Simulation summary

crystal & space group & method & bulk modulus B [GPa] \\
\hline
Li$_{4}$Sr$_{2}$AsPH$_{2}$ & Amm2 & r²SCAN & 41 \\
MgHgSi$_{2}$As$_{4}$ & Ama2 & SevenNet-0 (machine-learned potential) & 52 \\